Simulation summary

r2SCAN predicts that Ti4ZnInN2 (P-6m2) has a first-neighbor distance r(Ti–N) of 2.08 Å, a first-neighbor distance r(Ti–Zn) of 2.80 Å and a first-neighbor distance r(Ti–In) of 2.97 Å.
r2SCAN gives Hf2WSi2 (P4/mbm) a number of electrons in occupied 5d states per Hf atom of 3.2, a mean energy of the filled hafnium 5d states measured from the Fermi level of -2.95 eV, a number of electrons in occupied 5d states per W atom of 5.1, a mean energy of the filled tungsten 5d states measured from the Fermi level of -2.30 eV, a number of electrons in occupied 3p states per Si atom of 2.9 and a mean energy of the filled silicon 3p states measured from the Fermi level of -4.01 eV.
r²SCAN+rVV10 gives C₄H₇BF₂N₂O₂ (P2₁/c) an enthalpy of formation of -0.74 eV/atom.
r²SCAN shifted to the HSE06 gap + spin-orbit coupling predicts that RbCaIrH6 (F-43m) has an energy at which direct absorption first reaches 10 per micrometre of 5.32 eV, a direct contribution to the absorption coefficient at 589 nm of 0.00 per μm and an ideal PCE at 0.5 μm absorber thickness (direct transitions only) of 0.0 %.
r²SCAN+U gives K₂CuUCl₈ (P2/m) a m*_DOS (electrons) of 5.0 mₑ, a conduction-band effective DOS at room temperature of 2.8e+20 per cm³, a separation between the lowest conduction band and the next one of the same spin of 0.24 eV, a separation between E_c↑ and E_c↓ of 0.93 eV, a m_h* of 5.5 mₑ and a m_h* (DOS) of 4.6 mₑ.
r2SCAN gives Y7ScO12 (C2/c) a C44 of 77.5 GPa, a C55 of 57.2 GPa, a C66 of 73.0 GPa, a C15 of -0.8 GPa, a C25 of 0.0 GPa and a C35 of 1.2 GPa.
r2SCAN gives La₃Y₂In₃ (Immm) a V_zz at the Y nucleus of 5.15 ×10²¹ V/m² and an yttrium electric field gradient (EFG) asymmetry parameter of 0.48.
r2SCAN predicts that RhPd₄In₅ (P4/mmm) has an ε_2 at 3 eV excluding the intraband (Drude) term of 8.8 and an ε_2 at 5 eV excluding the intraband (Drude) term of 7.5.